First-principles data

| Compound | Space group | Case | Method | Work function [eV] | experiment |
|---|---|---|---|---|---|
| (0001) Ni$_{2}$Ge surface | P6$_{3}$/mmc, #194 | no spin | DFT (r2SCAN) | 4.44 | - |
| (301) Nb$_{2}$WB$_{2}$ surface | P4/mbm, #127 | - | DFT (r2SCAN) | 4.19 | - |
| (01-18) SnNbS$_{2}$ surface | R-3m, #166 | - | r²SCAN+rVV10 | 4.74 | - |
| (10-10) NiAs-type MoN surface | - | - | DFT (r2SCAN) | 4.29 | MoN (phase not stated): work function 5.33 eV (capacitor top electrode material) |
| (10-10) Ba$_{4}$RhPd$_{3}$ surface | P-3m1, #164 | - | DFT (r2SCAN) | 1.72 | - |
| La3AlC | Pm-3m | (110) surface | r²SCAN+rVV10 | 2.17 | - |
| (001) Nb$_{2}$B surface | I4/mcm, #140 | - | DFT (r2SCAN) | 4.88 | - |
| LiTa4Os5 | C2/m | (101) surface | DFT (r2SCAN) | 4.84 | - |
| Ti12Pt2Au4C9 | R-3m | (0001) surface | DFT (r2SCAN) | 5.01 | - |
| (111) Zr$_{2}$Ru$_{4}$PbSn surface | P4/mmm, #123 | - | DFT (r2SCAN) | 3.70 | - |
| (210) Ba$_{2}$ZrTaO$_{6}$ surface | Fm-3m, #225 | - | DFT (r2SCAN) | 1.57 | - |
| (321) SrNi$_{2}$P$_{4}$ surface | I4/mmm, #139 | no spin | DFT (r2SCAN) | 3.88 | - |
| (111) CuAu surface | Pmma, #51 | - | DFT (r2SCAN) | 4.87 | - |
| (101) MnGa$_{2}$ surface | P-1, #2 | - | DFT (r2SCAN) | 4.30 | - |
| ScSnO2 | R-3m | (01-12) surface | DFT (r2SCAN) | 3.83 | - |
| (001) La$_{2}$NiBi surface | Pnma, #62 | no spin | DFT (PBEsol) | 2.89 | - |
| Ta4PtZn2 | P6/mmm | (10-12) surface | DFT (r2SCAN) | 4.15 | - |
| YIrZn | Cmcm | (130) surface | DFT (r2SCAN) | 3.55 | - |
| (103) LaRh$_{2}$P$_{2}$ surface | P4/nmm, #129 | - | DFT (r2SCAN) | 3.65 | - |
| VW | Pm-3m | (110) surface | DFT (r2SCAN) | 4.88 | - |
| (0001) Au$_{3}$Ti$_{8}$N$_{6}$ surface | R3m, #160 | - | DFT (r2SCAN) | 4.26 | - |
| (20-21) LaNi$_{2}$Ir$_{3}$ surface | P6/mmm, #191 | no spin | DFT (PBEsol) | 4.20 | - |
| (110) Zr$_{2}$Cu$_{3}$ surface | I4/mmm, #139 | - | DFT (r2SCAN) | 3.96 | - |
| (21-32) YFe$_{3}$Si$_{2}$ surface | P6/mmm, #191 | - | DFT (r2SCAN) | 3.97 | - |
| (001) CrB-type ZrAl surface | Cmcm, #63 | - | DFT (r2SCAN) | 3.83 | - |
| (100) ZrIrHg surface | Cmcm, #63 | - | DFT (LDA) | 4.60 | - |
| (001) ThScBi surface | I4/mmm, #139 | - | r²SCAN+rVV10 | 2.96 | - |
| NaTi2W7Si18N36 | P-6m2 | (0001) surface | DFT (r2SCAN) | 3.60 | - |
| Mn5GeSi2 | Cmcm | (110) surface | DFT (r2SCAN) | 4.78 | - |
| (130) HfZr$_{2}$P surface | P4$_{2}$/n, #86 | - | DFT (r2SCAN) | 3.79 | - |
| (110) RuCuAl$_{2}$ surface | P4/mmm, #123 | - | DFT (r2SCAN) | 4.78 | - |
| (001) CaIrZn surface | Cmcm, #63 | - | DFT (r2SCAN) | 3.64 | - |